DFT-r2SCAN run on Lu4Mo5Re3 (R-3m) finished: volume = 18.6 Å³ per atom
r2SCAN+rVV10 run on SmBi8 (P-3m1) finished: volume = 34.1 Å³ per atom
r2SCAN+rVV10 run on Cs2WSe4 (Pnma), temperature: 300 finished: maximum directional lattice thermal conductivity at 300 K from the Boltzmann transport equation with r2SCAN = 0.46 W/(m·K), Tr(κL)/3 of the isotopically pure material at 300 K (BTE, r2SCAN functional) = 0.35 W/(m·K), Γ_4ph/Γ_total of heat-carrying phonons at 300 K (r2SCAN, BTE) = 16.9 %, Λ50 at 300 K (phonon BTE, r2SCAN) = 11.0 nm, lattice thermal conductivity along the a axis at 300 K from the Boltzmann transport equation with r2SCAN = 0.29 W/(m·K), κph(300 K) parallel to b from the Peierls–Boltzmann equation at the r²SCAN level = 0.46 W/(m·K)
r2SCAN+rVV10 run on SnTe (R3m), (01-12) surface finished: surface energy σ = 0.34 J m-2
DFT-r2SCAN run on PON (Cc), (001) surface finished: surface energy σ = 1.44 J m-2
DFT-r2SCAN run on Ir5Si3 (R-3m) finished: shear elastic modulus = 108 GPa, E-modulus = 285 GPa
DFT-r2SCAN run on WTe7O24 (R-3) finished: bulk elastic modulus = 106 GPa
r2SCAN, for the best-conducting or the mean polarisation run on Ca4GaSn3 (Pmm2) (remark: above a zero of ε1 at 1.03 eV that is too damped to count) finished: lowest plasmon energy ħω_p (highest-conductivity or averaged polarization) = 12.17 eV